formula; symmetry; theory; volume-normalised absorption cross-section of a small spherical particle in water over 400–700 nm [μm²/μm³]; volume-normalised absorption cross-section of a small spherical particle in water over 700–1350 nm [μm²/μm³]
Y3Ni7Si2; No. 166; r2SCAN; 19; 5.0
SrPt2Al2; No. 139; r2SCAN; 31; 4.1
Hf3Zr3AuSb2; P-62m; r2SCAN; 15; 4.3
Y2MgGe2; No. 127; r2SCAN; 11; 5.0
ZrFe4Ag; F-43m; r2SCAN; 16; 4.0
Y4PdAg2Ga; No. 166; r2SCAN; 22; 8.6
Mg12ZnIn3; No. 123; r2SCAN; 7.1; 1.5
Hf2TiAl; No. 123; r2SCAN; 15; 4.1
Pt3Zn2Ga; No. 164; r2SCAN; 27; 4.2
SrYSe2; No. 166; r²SCAN+rVV10; 11; 34
BaPt6B2; P6/mmm; r2SCAN; 17; 6.9
Pd2Pt3Zn; No. 70; r2SCAN; 15; 2.7
CaFeBN; P4/nmm; r2SCAN; 19; 12
Ca2Sn3; P4/mbm; r2SCAN; 14; 7.3
MgZrPd2Ga2; No. 164; r2SCAN; 17; 8.4
U2Ru2Sn; No. 127; r2SCAN; 10; 3.4